DFT results

sX-LDA predicts that a Nb substitutional on Ge (Nb(Ge)) in orthorhombic GeS (site fraction 1/16) has a calculated maximum gap around the Fermi energy of 0.810 eV, a calculated energy gap between occupied and unoccupied states of 0.810 eV, a cell spin magnetic moment of 3 μ_B and a largest atomic spin magnetic moment of 2.020 μ_B. When undoped GeS (Pnma) is measured, the band gap is 1.6 eV.